Simulation summary

HSE06 run on orthorhombic BiSnCs (space group No. 44) finished: calculated minimum direct band gap = 1.48 eV